Simulation summary

When the initial uptake of pentakis(dimethylamido)tantalum after the inhibitor acetylacetone (enol) (100 Pa; a full layer wherever it stays) on bare W(110) vs. methylated a-SiO2 as a SiOCH model (2.8 nm⁻² Si-CH3, 1.4 nm⁻² OH) (precursor at 10 Pa) is calculated with transition-state theory on rev-vdW-DF2//r2SCAN+rVV10 (no better than guessing on published processes) (remark: this method missed its lab check on sticking probabilities; first steps on ideal surfaces, not a film's selectivity; one patch of a glass that a learned potential made; the slab may have a lower form; this approach missed its lab check on selectivity; uptake on W(110) may be too low), the log10[uptake rate on W(110) / uptake rate on SiOCH] at 150 °C is -63.7, the log10[uptake rate on W(110) / uptake rate on SiOCH] at 250 °C is -53.5 and the log10[uptake rate on W(110) / uptake rate on SiOCH] at 350 °C is -46.3.